Calculated properties

Task: estimate the SevenNet-0 (machine-learned potential) result for WCu2Ni (I4/mmm).
Answer: formation energy 0.2 eV/atom

Task: estimate the PET-OMAD-S (machine-learned potential) result for HfSc3Ga4Sb4 (I4mm).
Answer: formation energy -0.5 eV/atom

Task: estimate the SevenNet-0 (machine-learned potential) result for orthorhombic Hf2 Mo1 Nb3 (Cmmm, no. 65).
Answer: formation energy 0.0 eV/atom

Task: estimate the HSE06 result for Fe2Zn2OS3 (C222).
Answer: formation energy -1.0 eV/atom

Task: estimate the PBEsol result for tetragonal Mo2 Ta1 Ti1 W4 (P-4m2, no. 115).
Answer: formation energy -0.1 eV/atom

Task: estimate the SevenNet-0 (machine-learned potential) result for rhombohedral C2 Hf1 Nb1 W1 (R3m, no. 160).
Answer: formation energy -0.5 eV/atom

Task: estimate the r²SCAN result for Rb2PdF3Cl (Amm2).
Answer: formation energy -2.2 eV/atom

Q: What does r²SCAN give for orthorhombic Co5 Ti1 (Cmmm, no. 65) (remark: doubtful)?
A: The formation energy is -0.1 eV/atom.